First-principles data

* α-cristobalite SiO2(101) at a hydroxyl coverage of 4.9 nm⁻² (one OH per silanol Si), reaction O-Sn(NMe2)2(OH)* + H2O → O-Sn(NMe2)(OH)2* + HNMe2 (co-reactant's ligand exchange; following O-H* + Sn(NMe2)4 → O-Sn(NMe2)3* + HNMe2 and then O-Sn(NMe2)3* + H2O → O-Sn(NMe2)2(OH)* + HNMe2; the grafted Sn is bonded to one O of the surface), 1.63 nm² surface cell: transition-state theory on HSE06-D3(BJ)//r²SCAN+rVV10 with a CCSD(T) cluster correction (remark: r2SCAN+rVV10 missed its lab check on barriers; the products lie above the transition state) log10(k/s⁻¹) from the adsorbed state at 300 °C 8.6, log10(k/s⁻¹) from the adsorbed state at 400 °C 9.1